Simulation summary

| crystal | symmetry | method | remark | lowest zone-centre optic mode frequency (negative when imaginary) [cm⁻¹] |
|---|---|---|---|---|
| HfAlC2 | P4/mmm | PBEsol | - | 153.0 |
| Rb2CaZn2S4 | C2/m | PBEsol | - | 57.43 |
| InCuAgY | F$\bar{4}$3m, cubic | PBEsol | - | 96.17 |
| Zn$_2$SnCdTe$_4$ | C2/m, monoclinic | PET-OMat-S (machine-learned potential) | - | 26.39 |
| GaIn$_7$Se$_8$ | Cm, monoclinic | MACE-MPA-0+D3(BJ) (machine-learned potential) | - | 44.84 |
| AlGa$_2$Ru$_3$ | Cmmm, orthorhombic | PBEsol | - | 83.03 |
| HgLiRbF$_6$ | P312, trigonal | PBEsol | - | -105.2 |
| AuWTa | P4/nmm, tetragonal | PET-OMAD-S (machine-learned potential) | - | 82.70 |
| HfTe$_4$ | P4/mcc, tetragonal | PBEsol | - | 63.41 |
| ZnPd$_2$Y$_3$ | P$\bar{3}$m1, trigonal | PBEsol | - | 49.98 |
| CuPd$_2$Ta | I4/mmm, tetragonal | PBEsol | - | 142.6 |
| CdSnSCl2 | Cmcm | rVV10 | - | 38.71 |
| SnRu$_5$Ti$_4$ | P4/mmm, tetragonal | PBEsol | - | 66.52 |
| Au8AgIn2 | Immm | PET-MAD-S 1.6 (machine-learned potential) | - | 41.76 |
| Cu$_2$NiRu | R3m, rhombohedral | PBEsol | - | 90.87 |
| CaSn2S3 | I4/mmm | optB88-vdW | - | 55.71 |
| SrMgSe2 | R-3m | PBEsol | - | 115.7 |
| AlIn$_4$Mg$_5$ | P4/mmm, tetragonal | PET-OMat-S (machine-learned potential) | - | 21.70 |
| In$_2$Sc$_3$Se$_6$ | C2/m, monoclinic | PBEsol | - | 63.48 |
| MoGeSi | P4/mmm, tetragonal | PET-OMat-S (machine-learned potential) | - | 153.3 |
| Sn$_2$SrCs$_2$S$_4$ | C2/m, monoclinic | LDA | - | 27.68 |
| GaIn$_2$Mg$_5$ | I4/mmm, tetragonal | PBEsol | - | 66.60 |
| GaNi$_2$Y | R$\bar{3}$m, rhombohedral | PBEsol | - | 113.9 |
| IrTiSc | Pnma, orthorhombic | PBEsol | - | 59.47 |
| ScY$_4$La$_4$ | I4/mmm, tetragonal | PBEsol | - | 58.26 |
| Pd$_2$LaSrAs$_2$ | P$\bar{3}$m1, trigonal | SevenNet-0 (machine-learned potential) | - | 56.79 |
| Pd3Ag2Sn | P2/m | PET-OMat-S (machine-learned potential) | - | 49.06 |
| AgYS$_2$ | C2/m, monoclinic | PET-OMAD-S+D3(BJ) (machine-learned potential) | - | 61.07 |
| Sc2WBiO8 | Cmmm | MACE-MPA-0 (machine-learned potential) | - | 51.58 |
| Mn$_3$Zr$_3$Ge$_2$Si | P$\bar{6}$2m, hexagonal | r²SCAN | doubtful | 133.5 |
| La8AuZn2 | C2/m | PBEsol | - | 21.20 |
| ScPoBr | Pmmn, orthorhombic | rVV10 | - | 40.15 |